Calculations on Ba3Bi4 (space group P213) with r2SCAN+rVV10 yield a magnetic moment per atom of 0.00 μB per atom.
With r2SCAN, we obtain for ScAl₆N₇ (space group P6₃) a bulk modulus of 199 GPa.
Calculations on L21 Ni₂ZrAl with r2SCAN yield a mass per unit volume of 6.96 g cm⁻³, an energy above the convex hull of competing phases of 34 meV/atom, a cohesive energy E_c of 5.24 eV atom⁻¹ and an electronic density of states at the Fermi level N(E_F) of 0.78 per eV per atom.
Calculations on TaNbC2 (space group P63/mmc) (spin-orbit: if heavy) with the Boltzmann equation for a metal (r2SCAN, scaled by Ziman's formula, with PBEsol's spin-orbit correction) yield a phonon contribution to the resistivity at 77 K from Ziman's formula with the r2SCAN functional and any spin-orbit coupling (SOC) correction of 4.15 micro-ohm cm.
Calculations on LiZn₂Ge (space group Fm3̄m) with r2SCAN yield a mass per unit volume of 5.64 g cm⁻³, an energy above the convex hull of competing phases of 216 meV/atom, a cohesive energy E_c of 2.09 eV atom⁻¹ and an electronic density of states at the Fermi level N(E_F) of 0.37 per eV per atom.
Calculations on InSCl (space group Pbca) with HSE06 yield a calculated electronic band gap of 3.56 eV.
With r2SCAN+rVV10, we obtain for Th3P4-type La₃Te₄ a magnetic moment per atom of 0.00 μB per atom.
Calculations on CaPtSi (space group P2₁3) with r2SCAN yield an elastic shear modulus of 24 GPa and an E-modulus of 65 GPa.
With Boltzmann equation in r2SCAN+U, we obtain for KScMo₃O₈ (space group P6₃mc) (temperature: 300) a r2SCAN+U BTE lattice thermal conductivity κ_lat at 300 K, averaged over x, y and z of 3.26 W m⁻¹ K⁻¹, a lowest directional κ_L at 300 K (r²SCAN+U) of 0.63 W m⁻¹ K⁻¹, a maximum-to-minimum directional phonon thermal conductivity ratio at 300 K from r²SCAN+U of 7.3, an average frequency-normalised phonon broadening at 300 K at the r2SCAN+U level of 3.4 % and a wave-like tunneling fraction of the lattice thermal conductivity at 300 K from the Boltzmann transport equation with r2SCAN+U of 9.00 %.
With r2SCAN, we obtain for the CdBe₅Se₆ (201) surface (space group P2₁) a surface energy per unit area of 0.40 J/m^2.
With HSE06, we obtain for HgAsP (space group P4₁2₁2) a calculated electronic band gap of 1.03 eV.
With BEEF-vdW, we obtain for AlTiTaO₆ (space group P4₂nm) an average volume per atom of 10.6 A^3/atom.
With r2SCAN, we obtain for the (100) surface of AlGeF5 (space group P212121) a surface energy per unit area of 0.11 J/m^2.
Calculations on Co₂Al₄O₉ (space group C2/m) with r2SCAN yield a κ_L along a at 300 K (BTE, r2SCAN) of 35.47 W m⁻¹ K⁻¹, a r2SCAN lattice thermal conductivity κ_L in the b direction at 300 K from the phonon Boltzmann equation of 57.53 W m⁻¹ K⁻¹, a lattice contribution to the c-axis thermal conductivity at 300 K from Boltzmann transport theory at the r2SCAN level of 41.26 W m⁻¹ K⁻¹, a phonon mean free path at which the normalized cumulative κ_L reaches 0.5 (BTE with r2SCAN, T = 300 K) of 149.0 nm, a r2SCAN-BTE orientationally averaged lattice thermal conductivity at 300 K in the isotopically pure limit of 45.55 W m⁻¹ K⁻¹ and a r2SCAN BTE 4ph share of heat-carrying phonon scattering at T = 300 K of 2.0 %.
With r2SCAN's bands fitted to HSE06's (without spin-orbit coupling), we obtain for Sr₃PbTe₄ (space group R3̄m) (temperature: 600, bands: hse06, doping: 21) a HSE06 band gap of the band structure used (negative for band overlap) of 2.32 eV.
Calculations on HgSi₂O₅ (space group P2₁/c) with r2SCANh yield an enthalpy of formation of -2.35 eV atom⁻¹.